{"formula": "AgAuCu4", "sg": "C2/m", "case": "m/n superlattice, m = 2, n = 2", "xc": "MACE-MPA-0 (machine-learned potential)", "volume [Å³ per atom]": 14.1}
{"formula": "Y4PdAuPb2", "sg": "Pm", "case": "1 + 1 superlattice", "xc": "GGA-PBEsol", "volume [Å³ per atom]": 25.3}
{"formula": "Cs2MoBr6", "sg": "P-3m1", "xc": "GGA-PBEsol", "volume [Å³ per atom]": 32.9}
{"formula": "MoWCr2Ni2", "sg": "Pmma", "case": "m/n superlattice, m = 2, n = 2", "xc": "r²SCAN", "volume [Å³ per atom]": 12.4}